HSE06+SOC predicts that Bi₃AsS₆ in No. 36 has a Seebeck tensor component S_aa at 600 K without doping of -490 uV/K, an intrinsic S_bb(600 K) of 740 uV/K and a thermoelectric power of the undoped crystal parallel to the c axis at 600 K of -357 uV/K.
HSE06+SOC gives ZnInGeAs3 in Cm a Seebeck coefficient α at 300 K without doping of -278 uV/K, a Seebeck coefficient α at 600 K without doping of -161 uV/K and a Seebeck coefficient α at 900 K without doping of -126 uV/K.
r2SCAN+SOC predicts that TiGeTe6 in C2/m (remark: The undoped crystal's own electrons and holes change the coefficient by 10 μV/K or more up to 10¹⁹ per cm³ at 600 K and up to 10²⁰ at 900 K, and the second set's often at heavier doping and lower temperature too. Those values, of which some even have their sign reversed, hang on the gap, and on giving electrons and holes the same relaxation time. r2SCAN usually makes a gap too narrow. HSE06 gives these bands a gap of 0.48 eV) has a Seebeck coefficient along the most conductive principal axis at 600 K without doping of 26 uV/K.
r2SCAN+SOC gives Ba3SrSi2 in Pmc21 (remark: The undoped crystal's own electrons and holes change the coefficient by 10 μV/K or more up to 10¹⁹ per cm³ at 600 K and up to 10²⁰ at 900 K, and the second set's often at heavier doping and lower temperature too. Those values, of which some even have their sign reversed, hang on the gap, and on giving electrons and holes the same relaxation time. r2SCAN usually makes a gap too narrow. HSE06 gives these bands a gap of 0.60 eV) an intrinsic S_bb(900 K) of -161 uV/K.
HSE06+SOC predicts that Ca₂Sb₂S₅ in No. 14 has a Seebeck coefficient α at 900 K without doping of -262 uV/K.
r2SCAN+SOC predicts that Ba₂AgCuS₂F₂ in No. 115 has a Seebeck tensor component S_aa at 900 K without doping of -520 uV/K and a thermoelectric power of the undoped crystal parallel to the c axis at 900 K of -1121 uV/K.
HSE06+SOC predicts that MgNb₂O₄ in No. 57 has a Seebeck tensor component S_aa at 900 K without doping of 537 uV/K and a thermoelectric power of the undoped crystal parallel to the c axis at 900 K of 468 uV/K.
r2SCAN+SOC predicts that Ruddlesden–Popper Nd₂Ti₂O₅S₂ (remark: The undoped crystal's own electrons and holes change the coefficient by 10 μV/K or more up to 10¹⁸ per cm³ at 900 K, and the second set's often at heavier doping and lower temperature too. Those values hang on the gap, and on giving electrons and holes the same relaxation time. r2SCAN usually makes a gap too narrow. In the DFT code and without spin-orbit coupling, HSE06 gives these bands a gap of 2.03 eV) has a Seebeck coefficient α at 600 K without doping of 15 uV/K.
HSE06+SOC gives CdC₆O₄Cl₂·3H₂O in No. 15 a Seebeck coefficient α at 900 K without doping of 411 uV/K.
HSE06+SOC gives Ta₂NiSe₇ in No. 12 a Seebeck coefficient α at 300 K without doping of -6 uV/K and a Seebeck coefficient α at 900 K without doping of -1 uV/K.
HSE06+SOC predicts that scrutinyite (PbO₂) has a Seebeck tensor component S_aa at 300 K without doping of -349 uV/K, a Seebeck tensor component S_aa at 600 K without doping of -177 uV/K, a Seebeck tensor component S_aa at 900 K without doping of -131 uV/K, an intrinsic S_bb(300 K) of -159 uV/K, an intrinsic S_bb(600 K) of -111 uV/K and an intrinsic S_bb(900 K) of -105 uV/K.
r2SCAN+SOC gives Ba₃Ge₂N₂ in No. 11 (remark: The undoped crystal's own electrons and holes change the coefficient by 10 μV/K or more up to 10²¹ per cm³ at 300 K, up to 10²¹ at 600 K and up to 10²¹ at 900 K, and the second set's often at heavier doping and lower temperature too. Those values, of which some even have their sign reversed, hang on the overlap, and on giving electrons and holes the same relaxation time. r2SCAN can close a real gap. HSE06 gives these bands no gap) a thermopower S at 300 K (undoped, direction of third-highest electrical conductivity) of -3 uV/K, a thermopower S at 600 K (undoped, direction of third-highest electrical conductivity) of -6 uV/K and a thermopower S at 900 K (undoped, direction of third-highest electrical conductivity) of -11 uV/K.
r2SCAN+SOC predicts that MgAs₄ in No. 92 (remark: The undoped crystal's own electrons and holes change the coefficient by 10 μV/K or more up to 10¹⁸ per cm³ at 900 K, and the second set's often at heavier doping and lower temperature too. Those values hang on the gap, and on giving electrons and holes the same relaxation time. r2SCAN usually makes a gap too narrow. HSE06 gives these bands a gap of 1.45 eV) has a Seebeck tensor component S_aa at 600 K without doping of -34 uV/K.
HSE06+SOC gives Sr₂AuP in No. 11 a Seebeck coefficient α at 600 K without doping of -466 uV/K and a Seebeck coefficient α at 900 K without doping of -326 uV/K.
HSE06+SOC predicts that AgHgSbSe₂ in No. 11 has a thermopower S at 600 K (undoped, direction of third-highest electrical conductivity) of 129 uV/K and a thermopower S at 900 K (undoped, direction of third-highest electrical conductivity) of 136 uV/K.
HSE06+SOC predicts that SrYAgTe₂Se in No. 63 has a Seebeck tensor component S_aa at 600 K without doping of -91 uV/K, an intrinsic S_bb(600 K) of 234 uV/K and a thermoelectric power of the undoped crystal parallel to the c axis at 600 K of -83 uV/K.